{"formula": "RuZrF₈", "sg": "C2/c", "xc": "r²SCAN+rVV10", "largest atomic moment [μB]": 1.05, "magnetisation [T]": 0.00, "lead of parallel spins over the best other order [meV per magnetic atom]": -1}
{"formula": "CrMnGdSrO₆", "sg": "P2₁", "xc": "r²SCAN+U", "bulk modulus [GPa]": 188}
{"formula": "AlRh₅V₂Mg₂", "sg": "R3̄m", "case": "double counting: fixed, bands: r2scan, kelvin: 600", "xc": "r²SCAN+DMFT at 600 K with a fixed double counting, paramagnetic", "paramagnet's gap by DMFT [eV]": 0.0, "mass enhancement by DMFT": 1.40, "electronic heat capacity coefficient γ by DMFT, per formula unit [mJ/(mol K²)]": 39.7, "paramagnet's largest lasting local moment along one axis by DMFT [μB]": 0.54, "largest instantaneous local moment along one axis by DMFT [μB]": 1.83}
{"formula": "VAlFe₂O₆", "sg": "R3", "case": "transition: Curie", "xc": "HSE06 fit to orders, Monte Carlo", "Curie temperature by the fit to orders in HSE06 [K]": 333}
{"formula": "TcTaK₂O₅F", "sg": "Cmmm", "xc": "r2SCAN meta-GGA", "formation energy [eV per atom]": -2.5}
{"formula": "WRb₄S₅", "sg": "P2₁/m", "xc": "r2SCAN meta-GGA", "density [g/cm³]": 3.20, "energy above competing phases [meV/atom]": 42, "cohesive energy [eV/atom]": 3.71}
{"formula": "Ti₂MgO₄ spinel", "sg": "Fd3̄m", "case": "without spin polarization", "xc": "r2SCAN meta-GGA", "density [g/cm³]": 4.05, "cohesive energy [eV/atom]": 6.28, "states at Fermi level [per eV per atom]": 0.631, "expt.": "Ti2MgO4 (spinel, Fd-3m): density = 4.05 g/cm³ (pycnometry)"}
{"formula": "NiCuCa₂N₂", "sg": "P4₂/mnm", "xc": "r2SCAN meta-GGA", "density [g/cm³]": 4.28, "energy above competing phases [meV/atom]": 24, "cohesive energy [eV/atom]": 4.40, "states at Fermi level [per eV per atom]": 0.29}
{"formula": "Ga₂GeSb", "sg": "I4̄2d", "xc": "r²SCAN+rVV10", "formation energy [eV per atom]": 0.0}
{"formula": "Ru₂CaSe₅", "sg": "Pmmn", "xc": "r2SCAN meta-GGA", "largest atomic moment [μB]": 0.27, "magnetisation [T]": 0.00, "size of the spin polarisation at Fermi level [%]": 0.00, "lead of parallel spins over the best other order [meV per magnetic atom]": -11}
{"formula": "TaNaO₂", "sg": "P6₃/mmc", "xc": "r2SCAN meta-GGA", "shear modulus [GPa]": 119, "Young's modulus [GPa]": 291}
{"formula": "TaSn₂O₆", "sg": "P3̄", "xc": "r²SCAN+rVV10", "volume [Å³ per atom]": 13}
{"formula": "NbZrBaSe₅", "sg": "P1", "xc": "r2SCAN meta-GGA", "largest atomic moment [μB]": 0.78, "magnetisation [T]": 0.00, "size of the spin polarisation at Fermi level [%]": 0.00, "lead of parallel spins over the best other order [meV per magnetic atom]": -7}
{"formula": "(001)-oriented parkerite-type Bi₂Ni₃S₂ surface", "case": "without spin polarization", "xc": "r2SCAN meta-GGA", "surface energy [J/m²]": 0.2}
{"formula": "Co2GaAs", "sg": "P21", "xc": "r2SCAN meta-GGA", "bulk modulus [GPa]": 123}
{"formula": "(102)-oriented ZnMgS₂ surface", "sg": "I4̄2d", "xc": "r²SCAN+rVV10", "surface energy [J/m²]": 0.7}